Calculated properties

We ran r²SCAN+rVV10 on MgLa$_{2}$S$_{4}$ [I$\bar{4}$2d, No. 122] and found that its calculated density is 4.50 g cm⁻³ and its crystal binding energy relative to isolated atoms is 5.43 eV atom⁻¹.
We ran r²SCAN on the Au$_{4}$Cu$_{14}$Li$_{5}$As$_{2}$Cl$_{3}$ (001) surface [P4/mmm, No. 123] and found that its specific surface energy is 0.22 J m-2.
We ran r²SCAN on CrYC$_{2}$ [P6$_{3}$/mmc, No. 194] and found that its net magnetic moment μ is 0.00 μ_B/atom.
We ran r²SCAN+U on MnRbO$_{2}$ [I$\bar{4}$2d, No. 122] and found that its net magnetic moment μ is 1.00 μ_B/atom.
When Ru$_{15}$O$_{32}$ [Fmmm, No. 69] (double counting: fixed, bands: pbesol, kelvin: 600) is calculated with PBEsol+DMFT at 600 K with a fixed double counting, paramagnetic, the DMFT spectral gap in the paramagnetic state is 0.0 eV, the correlation-induced mass enhancement calculated with DMFT is 1.56, the electronic specific heat coefficient γ per formula unit from dynamical mean-field theory is 174.9 mJ/(mol K²), the largest screened local moment along one axis from paramagnetic DMFT is 0.80 Bohr magnetons and the largest unscreened (instantaneous) local moment along one axis within DMFT is 1.70 Bohr magnetons.
We ran r²SCAN on Zr$_{2}$Cu$_{2}$O$_{5}$ [P$\bar{1}$, No. 2] (without spin polarization) and found that its calculated E$_{gap}$ is 1.17 eV.
When Re2RuZn2P3 [P21/m] is calculated with r²SCAN+rVV10, the formation energy per atom is -0.01 eV atom⁻¹.
When Cu$_{3}$LaO$_{6}$ [P$\bar{1}$, No. 2] is calculated with r²SCAN, the calculated density is 6.37 g cm⁻³, the signed distance to the hull of all other phases (positive above) is 91 meV/atom and the crystal binding energy relative to isolated atoms is 4.63 eV atom⁻¹.
When RuCu$_{2}$O$_{3}$ [Pnna, No. 52] is calculated with r²SCAN, the formation energy per atom is -0.72 eV atom⁻¹.
When TiZnSn6 [P-3] is calculated with r²SCAN (remark: the magnetic order is undecided), the highest magnetic moment on any atom is 1.41 Bohr magnetons, the magnetization is 0.05 T, the modulus of the electron spin polarization P(E$_{F}$) is 41 % and the energy change from FM to the most stable non-FM ordering is 0.0 meV per magnetic atom.
We ran r²SCAN+rVV10 on the GeAt$_{2}$ (10$\bar{1}$3) surface [P$\bar{3}$m1, No. 164] and found that its specific surface energy is 0.24 J m-2.
We ran r²SCAN+rVV10 on β-AlNaO$_{2}$ and found that its calculated E$_{gap}$ is 4.61 eV.
We ran r²SCAN on Ni$_{8}$Mn$_{7}$TiAs$_{8}$ [F$\bar{4}$3m, No. 216] and found that its volume per atom is 14.8 Å^3/atom.
We ran r²SCAN+rVV10 on HfAuBiTe$_{4}$ [Pnma, No. 62] and found that its calculated density is 8.46 g cm⁻³, its signed distance to the hull of all other phases (positive above) is 37 meV/atom and its crystal binding energy relative to isolated atoms is 3.79 eV atom⁻¹.
When FeMnB [C2/m, No. 12] is calculated with the RPA on formation and cohesion (on r²SCAN's orbitals) (remark: from α-Mn), the compound formation energy from RPA total energies is -0.23 eV atom⁻¹.
We ran r²SCAN+U on Tc$_{2}$CrO$_{2}$F$_{7}$ [C2/c, No. 15] and found that its highest magnetic moment on any atom is 2.40 Bohr magnetons, its magnetization is 0.00 T and its energy change from FM to the most stable non-FM ordering is -252 meV per magnetic atom.